{"compound": "Ru2CoNi", "space_group": "Pmmm", "method": "DFT-PBEsol", "lowest Γ-point phonon frequency excluding acoustic modes (imaginary reported as negative) [1/cm]": 133.9}
{"compound": "Fe-Co-Ni compound FeCo₂Ni₂", "space_group": "C2/m", "method": "MEAM (force field)", "lowest Γ-point phonon frequency excluding acoustic modes (imaginary reported as negative) [1/cm]": 146.8}
{"compound": "Ti₃CN₂", "space_group": "P-3m1", "method": "DFT-PBE", "lowest Γ-point phonon frequency excluding acoustic modes (imaginary reported as negative) [1/cm]": 168.2}
{"compound": "CoNaOTe", "space_group": "R3m", "method": "SevenNet-l3i5 (machine-learned potential)", "lowest Γ-point phonon frequency excluding acoustic modes (imaginary reported as negative) [1/cm]": 92.28}
{"compound": "InAlS3", "space_group": "R-3", "method": "DFT-PBE", "lowest Γ-point phonon frequency excluding acoustic modes (imaginary reported as negative) [1/cm]": 70.11}
{"compound": "Fe-Co-Pt-Ni compound FeCoPtNi", "space_group": "P4mm", "method": "EAM (force field)", "lowest Γ-point phonon frequency excluding acoustic modes (imaginary reported as negative) [1/cm]": 108.5}
{"compound": "Fe2CoAu", "space_group": "Pmmm", "method": "PET-OMat-S (machine-learned potential)", "lowest Γ-point phonon frequency excluding acoustic modes (imaginary reported as negative) [1/cm]": 117.1}
{"compound": "Hf-Ru-Ni compound Hf₂RuNi", "space_group": "P4/mmm", "method": "MACE-MPA-0 (machine-learned potential)", "lowest Γ-point phonon frequency excluding acoustic modes (imaginary reported as negative) [1/cm]": 68.21}
{"compound": "WMoC (tungsten molybdenum carbide)", "space_group": "P3m1", "method": "DFT-PBEsol", "lowest Γ-point phonon frequency excluding acoustic modes (imaginary reported as negative) [1/cm]": 163.9}
{"compound": "HfZr4N5", "space_group": "I4/m", "method": "PET-OMat-S (machine-learned potential)", "lowest Γ-point phonon frequency excluding acoustic modes (imaginary reported as negative) [1/cm]": 126.7}
{"compound": "TaVN₂ (tantalum vanadium nitride)", "space_group": "P-6m2", "method": "MACE-MPA-0 (machine-learned potential)", "lowest Γ-point phonon frequency excluding acoustic modes (imaginary reported as negative) [1/cm]": 144.2}
{"compound": "ZrTiN (zirconium titanium nitride)", "space_group": "Cmmm", "method": "PET-MAD-S 1.6 (machine-learned potential)", "lowest Γ-point phonon frequency excluding acoustic modes (imaginary reported as negative) [1/cm]": 41.56}
{"compound": "HfTiSi4", "space_group": "P2/c", "method": "SevenNet-0 (machine-learned potential)", "lowest Γ-point phonon frequency excluding acoustic modes (imaginary reported as negative) [1/cm]": 94.66}
{"compound": "Cd₄MgS₄Te", "space_group": "I-4m2", "method": "DFT-PBE", "lowest Γ-point phonon frequency excluding acoustic modes (imaginary reported as negative) [1/cm]": 27.87}
{"compound": "CrMnAs₂ (chromium manganese arsenide)", "space_group": "Pmc2₁", "method": "SevenNet-l3i5 (machine-learned potential)", "lowest Γ-point phonon frequency excluding acoustic modes (imaginary reported as negative) [1/cm]": 107.7}
{"compound": "Sb₂STe₂", "space_group": "R3m", "method": "SevenNet-0+D3(BJ) (machine-learned potential)", "lowest Γ-point phonon frequency excluding acoustic modes (imaginary reported as negative) [1/cm]": 38.62}
{"compound": "AuAgSSe", "space_group": "R3m", "method": "DFT (LDA)", "lowest Γ-point phonon frequency excluding acoustic modes (imaginary reported as negative) [1/cm]": 23.49}
{"compound": "ZrWTe₈ (zirconium tungsten telluride)", "space_group": "P422", "method": "DFT-PBE", "lowest Γ-point phonon frequency excluding acoustic modes (imaginary reported as negative) [1/cm]": 51.99}
{"compound": "HfZrN₂ (hafnium zirconium nitride)", "space_group": "P-6m2", "method": "DFT-PBE", "lowest Γ-point phonon frequency excluding acoustic modes (imaginary reported as negative) [1/cm]": 147.4}
{"compound": "Pd-Au compound Pd₂Au₃", "space_group": "C2/m", "method": "EAM (force field)", "lowest Γ-point phonon frequency excluding acoustic modes (imaginary reported as negative) [1/cm]": 65.68}
{"compound": "Mg₃Zn₂O₅ (magnesium zinc oxide)", "space_group": "C2/m", "method": "DFT-PBEsol", "lowest Γ-point phonon frequency excluding acoustic modes (imaginary reported as negative) [1/cm]": 125.3}
{"compound": "Fe-Co-Pd compound Fe₂CoPd", "space_group": "P4/mmm", "method": "DFT-PBE", "lowest Γ-point phonon frequency excluding acoustic modes (imaginary reported as negative) [1/cm]": 113.0}
{"compound": "Mg-Ag compound MgAg", "space_group": "R-3m", "method": "PET-MAD-S 1.6 (machine-learned potential)", "lowest Γ-point phonon frequency excluding acoustic modes (imaginary reported as negative) [1/cm]": 117.6}
{"compound": "In-Al compound In₂Al₅", "space_group": "C2/m", "method": "RPBE", "lowest Γ-point phonon frequency excluding acoustic modes (imaginary reported as negative) [1/cm]": 17.03}
{"compound": "BiIn2SbTe6", "space_group": "Cm", "method": "PET-OMat-S+D3(BJ) (machine-learned potential)", "lowest Γ-point phonon frequency excluding acoustic modes (imaginary reported as negative) [1/cm]": 31.07}
{"compound": "WGeSi", "space_group": "I4mm", "method": "rev-vdW-DF2", "lowest Γ-point phonon frequency excluding acoustic modes (imaginary reported as negative) [1/cm]": 172.7}
{"compound": "InAl4P2As3", "space_group": "R3m", "method": "DFT-PBEsol", "lowest Γ-point phonon frequency excluding acoustic modes (imaginary reported as negative) [1/cm]": 41.48}
{"compound": "HgCdPCl", "space_group": "R3m", "method": "PET-MAD-S 1.6+D3(BJ) (machine-learned potential)", "lowest Γ-point phonon frequency excluding acoustic modes (imaginary reported as negative) [1/cm]": 33.22}
{"compound": "Ta₂AsP", "space_group": "Imm2", "method": "MACE-MPA-0 (machine-learned potential)", "lowest Γ-point phonon frequency excluding acoustic modes (imaginary reported as negative) [1/cm]": 103.2}
{"compound": "Zn5S2Se2Te", "space_group": "Imm2", "method": "MACE-MPA-0 (machine-learned potential)", "lowest Γ-point phonon frequency excluding acoustic modes (imaginary reported as negative) [1/cm]": 41.14}
{"compound": "W3MoSi8", "space_group": "Immm", "method": "PET-MAD-S 1.6 (machine-learned potential)", "lowest Γ-point phonon frequency excluding acoustic modes (imaginary reported as negative) [1/cm]": 167.5}
{"compound": "Co-Pd-Ni compound Co₂PdNi", "space_group": "Pmmm", "method": "DFT-PBEsol", "lowest Γ-point phonon frequency excluding acoustic modes (imaginary reported as negative) [1/cm]": 127.8}